Simulation summary

Formula & System & Functional & Remark & Result \\
\hline
(2×2)-O_hcp/Ru(0001) at θ_O = 0.25 & C atom (bonded to 3 H and C; C-C 1.52 Å) of intact adsorbed ZnEt2, coverage 0.57 per nm² & r²SCAN+rVV10 & at best metastable, as a reacted form is lower & shortest C–H bond 1.09 angstrom; distance from C to its farthest bonded H neighbor 1.13 angstrom; z − z(top heavy atom of the adsorbate-free surface) 1.7 angstrom \\
4H-SiC(000$\bar{1}$) with a monolayer of H (one on each outermost C atom) & etch step (*Si)3CH + CH3(g) → (*Si)3C• + CH4(g) (CH3• taking H), 0.98 nm² cell & HSE06-D3(BJ)//r²SCAN+rVV10 & this method missed its lab check on barriers; on the hexagonally stacked one of this polytype's two terraces; semilocal DFT tends to lower or remove radicals' barriers & energy barrier from the adsorbed reactants to the transition state 0.31 eV; barrier height relative to the separated reactants 0.16 eV; reverse activation energy relative to the adsorbed products 0.62 eV; ΔE$_{overall}$ (maximum of later-state minus earlier-state energy, incl. desorption) 0.31 eV \\
dissociation of adsorbed SiH$_{4}$ into adsorbed SiH$_{3}$ and adsorbed H on the Si-terminated (011) surface of IrSi (b < a < c setting) precovered with 8.9 Cl per nm² & 1.57 nm² cell & rev-vdW-DF2 & this method missed its lab check on clean surfaces' barriers; any barrier to entering the layer is left out & TS energy vs. gas-phase reactant 0.17 eV \\
a-InGaZnO (In:Ga:Zn = 1:3:6) & O atom (bonded to 1 Ga and 3 Zn at 1.92 to 2.08 Å), defect-free, quenched sample 5 & DFT-r2SCAN & such values missed their lab check; a learned potential made the glass & ¹⁷O C_Q 2.51 MHz; asymmetry parameter of the nuclear quadrupole interaction 0.29 \\
vacancy of Mo beside O on Te's site in free-standing monolayer 2H-MoTe2 & - & r²SCAN+rVV10+SOC & such values missed their lab check & (-/2-) defect level above the top of the valence band 1.25 eV; (-/2-) defect level below the bottom of the conduction band -0.21 eV; ε(-1/-2) vs. vacuum -3.70 eV \\
the gas-phase ligand exchange Hf(N(CH3)2)3Cp + Si2H6 → HfH(N(CH3)2)2Cp + CH3N(CH3)SiH2SiH3 & - & ωB97M-V//ωB97X-D3(BJ) & not checked against measurements; the saddle lies below the separated products & enthalpy barrier at 298 K with respect to the free reactants on the singlet potential energy surface 23.9 kJ/mol \\
hydroxylated monoclinic HfO2(-111), with 2.3 terminal OH and 2.3 bridging OH per nm² & F atom (bonded to Si, and to Hf of the surface) of intact adsorbed SiF2, coverage 0.76 per nm² & r²SCAN ΔSCF on r²SCAN+rVV10 geometries & not checked against measurements & F 1s XPS chemical shift referenced to the F atom bonded to Si in the free SiF$_{2}$ molecule -1.93 eV; F 1s binding-energy shift excluding final-state relaxation, relative to F bound to Si in gaseous SiF$_{2}$ -0.16 eV; electronic relaxation part of the fluorine 1s XPS shift, referenced to F attached to Si in SiF$_{2}$ vapour -1.77 eV \\
the product complex of the gas-phase protolysis Ni(CH2CHCH2)Cp + CH3CH2OH → Ni(CH2CHCH2)(CH3CH2O) + CpH & singlet & r²SCAN-D4//ωB97X-D3(BJ) & not checked against measurements & enthalpy change from the free reactants at 298 K 48.2 kJ/mol \\
CH$_{3}$CH$_{2}$OH* dissociation to CH$_{2}$CH$_{2}$OH* + H* on CH$_{2}$CHCH$_{2}$/Ir(111) with 2.9 CH$_{2}$CHCH$_{2}$ species/nm² & 1.03 nm² cell & harmonic transition-state theory on r²SCAN+rVV10//rev-vdW-DF2 & the same calculation in rev-vdW-DF2 missed its lab check on clean surfaces' barriers; any barrier to entering the layer is left out & log10 of the probability of reaction per impinging gas molecule at 300 °C, provided the layer does not block it -4.9 \\
the gas-phase ligand exchange RuOF4 + GeH4 → RuH(O)F3 + GeH3F & - & PBE0-D3(BJ)//ωB97X-D3(BJ) & not checked against measurements; a species has a lower, rearranged form & 298 K reaction enthalpy -85.0 kJ/mol \\
amorphous In$_{3}$GaZn$_{2}$O$_{8}$ with an amorphous Al$_{2}$O$_{3}$ overlayer & Ga atom (bonded to 4 O at 1.78 to 1.92 Å; 2.6 Å from the defect's centre; 0.9 Å into the amorphous In3GaZn2O8 from the interface) at an O vacancy with added H (charge +3; 0.9 Å into the amorphous In3GaZn2O8 from the interface) in a stack & r²SCAN ΔSCF on HSE06 geometries & atoms' shifts narrowly missed their lab check; one small model of the interface; includes a wider rearrangement of the stack; atoms move off their sites; the passivant doesn't stay bonded at the defect & change in the same atom's Ga 2p binding energy on introducing the defect 0.98 eV \\
regular Si-O bond near the interface of SiO$_{2}$ on GaN(1$\bar{1}$00) & 1.3 Å into the amorphous SiO2 from interface 1, total charge 0, reaction: among the atoms of Si-O + a free H atom, a step that forms O-H & DFT-r2SCAN & one path at one site in one model; a more direct path may be much lower; not checked against measurements & forward barrier height 0.92 eV \\
rhombohedral barium titanate & cobalt interstitial defect, in the growth that favours it most, with chemical potentials relative to the elements of 0 eV for Co & r²SCAN with HSE06 band edges & a lower state may be missing; not checked against measurements & defect formation energy with E$_{F}$ halfway between the VBM and CBM 2.00 eV \\
a free-standing (111) film of 6 cation layers cut from polar orthorhombic (Pca21) Hf0.5Zr0.5O2 & polar axis c, Hf and Zr in alternate planes, 1×2 cell, with 2 × (OH⁻ added on the positive face and H⁺ added on the negative face), doped with 1 Si for Hf per 91 Å² cell, dopants in the outermost cation layer at the polarization's positive face & r²SCAN+rVV10 & not checked against measurements; includes a lasting rearrangement of the host & average effective coordination number of Si 4.0; avg. bond length (Si) 1.652 angstrom; mean QTAIM charge of Si 3.20 e; mean Δ(bond vector) far from dopants 0.01 angstrom \\
Si on Ga's site near the interface of amorphous Al2O3 on β-Ga2O3(-201) & 2.3 Å into the β-Ga2O3 from interface 1 & DFT-HSE06 & one site in one model; shallow levels aren't counted & stable charge across the gap of β-Ga2O3 1 e \\
an extra Ca atom in silicon-rich hydrogenated amorphous silicon nitride (SiN:H) with 13% H & charge 0, mean over cells' lowest sites & DFT-r2SCAN & this method missed its lab check; the glass is a bond-switching model & minimum interatomic distance to Ca 2.15 angstrom \\